ωB97M-V/SMD//B3LYP-D4 predicts that Si–O bond scission in aqueous Si(OH)F2-OSi(OH)3, a molecular model of SiO2, by H2O with the aid of NH3 (plus 3 explicit H2O, etchant conc. 1 M, proceeding associatively) (remark: this method missed its lab check; the change with temperature is unreliable) has a Gibbs free energy barrier at 80 °C (largest rise from the reactants or any preceding minimum) of 56.5 kJ mol⁻¹ and a common logarithm of the transition-state theory (TST) rate per bond per second in 1 molar etchant at 80 °C of 4.5. r2SCAN predicts that the 12 non-hydroxyl O atoms (those within 4 Å of the defect) at interstitial H (charge -1; as a hydroxyl; nearest metals Ga at 2.5 Å, Ga at 2.5 Å, In at 2.6 Å, In at 2.7 Å and In at 2.8 Å) in amorphous In-Ga-Zn-O (In:Ga:Zn = 4:1:1) (remark: not checked against measurements; a learned potential made the glass; the structure isn't a minimum in HSE06; metals trap two of the electrons, and in HSE06 such forms are almost never as stable as charge +1; without the cell's charged background, about 0.2 eV higher per unit of positive charge) has an average initial-state O 1s core-level binding energy shift relative to the same atoms in the defect-free structure of 0.05 eV. HSE06 predicts that N on O's site next to a vacancy of Y in cubic Y2O3 [Ia-3] (charge -1, spin 1/2, on the Y site with 6 O at a mean 2.28 Å, about C1 symmetry, nucleus: Y with 5 O at 2.14 to 2.29 Å, 3.48 Å from the atom with the most spin) (remark: this charge is never the stable one) has an integrated spin magnetization in the atom's Voronoi volume of 0.005 electrons, a p-projected spin magnetization within the atom's PAW sphere of 0.001 electrons and an integrated d spin density inside the atomic PAW sphere of 0.001 electrons. r2SCAN gives interstitial Mo diffusion in IrSi [Pnma, no. 62] (lattice parameters b < a < c) a QB(Mo, TS) from Bader charge analysis of 0.76 e, a transition-state molybdenum magnetic moment of 0.11 Bohr magnetons, a relaxation volume at the saddle point of 21.3 Å^3, a nearest molybdenum-silicon distance at the transition state of 2.38 Å and a nearest molybdenum-iridium distance at the transition state of 2.47 Å. r²SCAN+rVV10 predicts that the etch step (*C)3CF + F(g) → (*C)2CF2 + *C• (F• breaking the C-C back bond) on F-terminated diamond(111) with one F per top C atom (simulation cell with a 0.88 nm² cross-section parallel to the surface) (remark: not checked against measurements) has a reactant adsorption energy before reaction (negative means binding) of -0.10 eV. r2SCAN gives a freestanding (100) thin film (t = 0.5 nm) of AuAl2 [Fm-3m, no. 225] (conduction along [001] at 300 K, 3 layers of atoms, each face ending in aluminum) (remark: not checked against measurements) a ballistic conductance per unit width of 7.21 G₀/nm, an area-normalized ballistic conductance of 1.12 ×10¹⁵ S/m², a ballistic G/A as a fraction of the bulk value of 1.52 and a σ/σ_bulk (same constant τ) of 1.31. HSE06 gives In(Hf) in HfO2 [Pca2_1, no. 29] (charge -2, spin 1/2, about C1 symmetry, nucleus: In with 5 O at 2.15 to 2.41 Å, part of the defect and with the most spin) (remark: this charge is never the stable one; the electron may be partly the host's own; the isotropic part lacks core polarization) an isotropic hyperfine coupling constant a_iso for ¹¹⁵In of 12749 MHz and a b(¹¹⁵In) (A∥ = a + 2b) of 21.4 MHz. HSE06 gives W(Zr) in monoclinic ZrO2 (charge 0, spin 1, about C1 symmetry, nucleus: O with 1 W at 2.12 Å and 3 Zr at 2.15 to 2.26 Å, 2.12 Å from the atom with the most spin) a ¹⁷O A-tensor eigenvalue of smallest magnitude of 0.52 MHz, a ¹⁷O principal hyperfine coupling constant (middle by magnitude) of 4.38 MHz, a largest-magnitude principal value of the ¹⁷O hyperfine tensor of -5.72 MHz and a core spin-polarisation contribution to A_iso(¹⁷O) of 1.38 MHz. r2SCAN gives an In atom (bonded to 5 O at 2.05 to 2.22 Å) in amorphous In-Ga-Zn-O (In:Ga:Zn = 2:1:3) (pristine, quenched model 5) (remark: such values missed their lab check, which had only other elements; a learned potential made the glass) a ¹¹⁵In NMR quadrupolar coupling parameter C_Q of 218 MHz and a quadrupolar asymmetry parameter ηQ of 0.69. r2SCAN predicts that Si(S) in Zn4SeS3 [P-43m, no. 215] (ordered alloy) has a net atomic charge of Si from Bader analysis, defect charge state +4 of 1.19 e, a net atomic charge of Si from Bader analysis, defect charge state +2 of 0.59 e, a net atomic charge of Si from Bader analysis, defect charge state 0 of -0.24 e, a net atomic charge of Si from Bader analysis, defect charge state -1 of -0.29 e and a net atomic charge of Si from Bader analysis, defect charge state -2 of -0.24 e. r²SCAN-D4//ωB97X-D3(BJ) predicts that the gas-phase dissociation Fe(CO)4(PMe3) → Fe(CO)3(PMe3) + CO (remark: not checked against measurements; the double hybrid and the other functionals disagree; a ground state's spin is unsure) has a bond dissociation energy D_0 of 2.15 eV. r2SCAN predicts that O-doped GaSb (F-43m, 2.7×10²⁰ cm⁻³, 1.56% of Sb sites substituted) (supercell with periodic neutral dopants, lattice constants from r2SCAN+rVV10 for the undoped host, 3m site, no spin-orbit) (remark: not checked against measurements; another form is close in energy, and other methods may prefer it) has a computed mean in-gap impurity-band position ⟨EIB⟩ − E_VBM of 0.37 eV, a computed in-gap impurity band minimum (energy above the VBM) of 0.00 eV, a computed in-gap impurity band top (VBM = 0) of 0.53 eV, a filling fraction of the dopant-induced band in the gap of 50 %, an O-projected weight of the in-gap impurity band of 5 % and a weight of the in-gap impurity band on the neighbors of O of 25 %.